Simulation summary

| Compound | Case | Theory | Effective coordination of N atoms | Mean bond distance of N to its bonded neighbours [Å] |
|---|---|---|---|---|
| Al0.75Sc0.25N in the flat-layer P6_3/mmc-type hexagonal structure (planarity imposed), cation sites 6.25% occupied by Zr and 2.08% vacant for charge neutrality | pinned to the wurtzite polymorph's (0001) surface mesh, biaxial in-plane strain of 0%, cation disorder from a single Al32Sc12Zr3N48 SQS | r2SCAN+rVV10 | 3.6 | 1.912 |